Calculated properties

compound, space group, system, theory, remark, result
ordered In₀.₇₅Ga₀.₂₅Se, P3m1, "+2% biaxial strain in the (0001) plane, other dimensions held", PBE+D3(BJ), -, average nearest-neighbour interatomic distance 2.637 Å; shortest Ga nearest-neighbour distance 2.566 Å; maximum first-shell Ga–neighbour separation r_max 2.639 Å
MgZn₄O₈, F4̄3m, on the lattice of MgMn4O8, DFT (PBE), -, average nearest-neighbour interatomic distance 1.964 Å; mean bond length between the Zn site and its 6 nearest neighbours 1.990 Å
MoNbN₂, P6̄m2, +3.38% shear strain between [0001] and [11-20], DFT (PBEsol), -, average nearest-neighbour interatomic distance 2.127 Å; shortest N nearest-neighbour distance 2.110 Å; maximum first-shell N–neighbour separation r_max 2.212 Å
ordered Sc₀.₆In₀.₄N, I4/mmm, "+1.5% biaxial strain in the (001) plane, other dimensions held", DFT (PBE), -, average nearest-neighbour interatomic distance 2.262 Å; shortest N nearest-neighbour distance 2.200 Å; maximum first-shell N–neighbour separation r_max 2.383 Å
ordered Mg₀.₆Zn₀.₄O, C2/m, "+3% uniaxial strain along [001], other dimensions held", DFT (PBEsol), -, average nearest-neighbour interatomic distance 2.126 Å; shortest O nearest-neighbour distance 2.108 Å; maximum first-shell O–neighbour separation r_max 2.160 Å
wurtzite MgO, -, on the lattice of ZnO, DFT (PBEsol), -, average nearest-neighbour interatomic distance 1.966 Å; mean bond length between the Mg site and its 4 nearest neighbours 1.971 Å
ordered Ta₀.₅Nb₀.₅As₀.₅P₀.₅, Imm2, "+3% biaxial strain in the (010) plane, other dimensions held", DFT (PBEsol), -, average nearest-neighbour interatomic distance 2.589 Å; shortest P nearest-neighbour distance 2.563 Å; maximum first-shell P–neighbour separation r_max 2.592 Å
LiCuO₂, P3m1, +1.8% shear strain between [11-20] and [0001], DFT (PBEsol), doubtful: the cell may not be fully relaxed, average nearest-neighbour interatomic distance 1.926 Å; shortest Cu nearest-neighbour distance 1.937 Å; maximum first-shell Cu–neighbour separation r_max 2.056 Å
BN, Fmm2, "+1.5% biaxial strain in the (010) plane, other dimensions held", rev-vdW-DF2, -, average nearest-neighbour interatomic distance 1.471 Å; shortest N nearest-neighbour distance 1.471 Å; maximum first-shell N–neighbour separation r_max 1.471 Å
NiAl, C2/m, "+2% biaxial strain in the (010) plane, other dimensions held", DFT (r2SCAN), -, average nearest-neighbour interatomic distance 2.472 Å; shortest Ni nearest-neighbour distance 2.464 Å; maximum first-shell Ni–neighbour separation r_max 2.797 Å
Tl3NbSe4, I-43m, "+2% biaxial strain in the (110) plane, other dimensions held", DFT (PBE), -, average nearest-neighbour interatomic distance 2.759 Å; shortest Nb nearest-neighbour distance 2.420 Å; maximum first-shell Nb–neighbour separation r_max 2.423 Å
AlNbTe₄, I222, +2.25% shear strain between [010] and [001], rev-vdW-DF2, -, average nearest-neighbour interatomic distance 2.639 Å; shortest Nb nearest-neighbour distance 2.633 Å; maximum first-shell Nb–neighbour separation r_max 2.636 Å